compound	case	theory	remark	result
α-cristobalite SiO2(101) with 4.9 single silanols per nm²	reaction O-H* + GeMe4 → O-GeMe3* + CH4 (first ligand exchange), 1.63 nm² cell	RPBE//r2SCAN+rVV10	not checked against measurements	binding energy of the reactant to the surface (negative if bound) 0.24 eV; ΔE_rxn (separated reactants → separated products) -0.57 eV; ΔE_rxn from separated reactants to products still adsorbed on the surface -0.43 eV; energy change on desorption of the product molecule (adsorbed → gas) -0.14 eV
H/Si(110) surface, H-covered everywhere but the reaction site	reaction SiCl4(g) → SiCl3* + Cl* (dissociative adsorption) at two bonded surface atoms (bare Si and bare Si), surface supercell of 1.25 nm²	rev-vdW-DF2//r2SCAN+rVV10	not checked against measurements	E_ads of the unreacted molecule (negative = bound) -0.36 eV; energy of reaction, from isolated reactants to product -2.12 eV
clean Si(001)-(2×1)	reaction NH3(g) → NH2* + H* (dissociative adsorption; NH2 goes to the Si atom and H to the Ge atom) at the two atoms of one dimer (bare Si and bare Ge), surface supercell of 2.36 nm²	rev-vdW-DF2//r2SCAN+rVV10	not checked against measurements	E_ads of the unreacted molecule (negative = bound) -1.50 eV; energy of reaction, from isolated reactants to product -1.63 eV
β-Si3N4 (0001) surface with NH2 and NH densities of 6.0 and 6.0 nm⁻², respectively	reaction N-SiH2(NEt2)* + H → N-SiH2(NEtCHMe)* + H2 (hydrogen abstraction by a radical; following N-H* + SiH2(NEt2)2 → N-SiH2(NEt2)* + HNEt2; the grafted Si is bonded to one NH of the surface), surface supercell of 1.50 nm²	HSE06-D3(BJ)//r2SCAN+rVV10	not checked against measurements	E_ads of the unreacted molecule (negative = bound) 0.06 eV; ΔE_rxn from the separated reactants to the separated products -0.49 eV; reaction energy to the adsorbed product state, referenced to the separated reactants, before desorption -0.55 eV; energy needed to release the adsorbed product into the gas phase 0.06 eV